Computed values

formula	space group	theory	result
Ta5Nb2Co6	R-3m	r²SCAN	electric field gradient Vzz at Nb 13.4 ×10²¹ V/m²; electric field gradient asymmetry η at the niobium nucleus 0.01; magnitude of e²qQ/h at the Nb site 104 MHz; highest pure quadrupole resonance frequency of niobium 17.3 MHz; electric field gradient Vzz at Co 1.39 ×10²¹ V/m²; electric field gradient asymmetry η at the cobalt nucleus 0.90
francium mercury tin sulfide Fr2Hg3Sn2S8	P-1	r2SCAN+rVV10	electric field gradient Vzz at Fr -5.71 ×10²¹ V/m²; electric field gradient asymmetry η at the francium nucleus 0.55; electric field gradient Vzz at Sn 5.05 ×10²¹ V/m²; electric field gradient asymmetry η at the tin nucleus 0.84
ScCrRh14	P4/mmm	r²SCAN	electric field gradient Vzz at Sc -0.17 ×10²¹ V/m²; electric field gradient asymmetry η at the scandium nucleus 0.00; magnitude of e²qQ/h at the Sc site 0.889 MHz; highest pure quadrupole resonance frequency of scandium 0.190 MHz
Ca2Zn12Al5	R-3m	r²SCAN	electric field gradient Vzz at Ca 0.25 ×10²¹ V/m²; electric field gradient asymmetry η at the calcium nucleus 0.00; magnitude of e²qQ/h at the Ca site 0.242 MHz; highest pure quadrupole resonance frequency of calcium 0.052 MHz
Rh3GeBi2	Cmc21	r²SCAN	electric field gradient Vzz at Ge -6.71 ×10²¹ V/m²; electric field gradient asymmetry η at the germanium nucleus 0.58; magnitude of e²qQ/h at the Ge site 31.8 MHz; highest pure quadrupole resonance frequency of germanium 5.15 MHz; electric field gradient Vzz at Bi 45.6 ×10²¹ V/m²; electric field gradient asymmetry η at the bismuth nucleus 0.64
strontium yttrium selenide SrY4Se5	C2/m	r2SCAN+rVV10	electric field gradient Vzz at Sr 0.83 ×10²¹ V/m²; electric field gradient asymmetry η at the strontium nucleus 0.20; magnitude of e²qQ/h at the Sr site 6.10 MHz; highest pure quadrupole resonance frequency of strontium 1.01 MHz
intermetallic ScCu6Ga6	Immm	r²SCAN	electric field gradient Vzz at Sc -0.86 ×10²¹ V/m²; electric field gradient asymmetry η at the scandium nucleus 0.07; magnitude of e²qQ/h at the Sc site 4.59 MHz; highest pure quadrupole resonance frequency of scandium 0.982 MHz
C25H20Cl4O8S4Si	I-4	r2SCAN+rVV10	electric field gradient Vzz at Si -0.27 ×10²¹ V/m²; electric field gradient asymmetry η at the silicon nucleus 0.00; electric field gradient Vzz at S 17.0 ×10²¹ V/m²; electric field gradient asymmetry η at the sulfur nucleus 0.62; magnitude of e²qQ/h at the S site 28.6 MHz; highest pure quadrupole resonance frequency of sulfur 15.2 MHz
intermetallic MoPt9Cu2	P4/mmm	r²SCAN	electric field gradient Vzz at Mo 2.22 ×10²¹ V/m²; electric field gradient asymmetry η at the molybdenum nucleus 0.00; magnitude of e²qQ/h at the Mo site 1.18 MHz; highest pure quadrupole resonance frequency of molybdenum 0.354 MHz; electric field gradient Vzz at Cu 0.61 ×10²¹ V/m²; electric field gradient asymmetry η at the copper nucleus 0.00
rubidium cadmium plutonium telluride RbCdPuTe3	Cmcm	r2SCAN+rVV10	electric field gradient Vzz at Rb -0.40 ×10²¹ V/m²; electric field gradient asymmetry η at the rubidium nucleus 0.76; magnitude of e²qQ/h at the Rb site 1.29 MHz; highest pure quadrupole resonance frequency of rubidium 0.706 MHz; electric field gradient Vzz at Cd -5.41 ×10²¹ V/m²; electric field gradient asymmetry η at the cadmium nucleus 0.39
bismuth nickel oxide Bi2NiO6	P42/mnm	r2SCAN+U	electric field gradient Vzz at Bi -13.6 ×10²¹ V/m²; electric field gradient asymmetry η at the bismuth nucleus 0.74; magnitude of e²qQ/h at the Bi site 139 MHz; highest pure quadrupole resonance frequency of bismuth 22.1 MHz; electric field gradient Vzz at Ni -0.95 ×10²¹ V/m²; electric field gradient asymmetry η at the nickel nucleus 0.63
RbBe2(BO3)F2 (rubidium beryllium fluoroborate)	R-3c	r²SCAN	electric field gradient Vzz at O 6.00 ×10²¹ V/m²; electric field gradient asymmetry η at the oxygen nucleus 0.60; magnitude of e²qQ/h at the O site 3.72 MHz; highest pure quadrupole resonance frequency of oxygen 1.05 MHz; electric field gradient Vzz at F 5.35 ×10²¹ V/m²; electric field gradient asymmetry η at the fluorine nucleus 0.00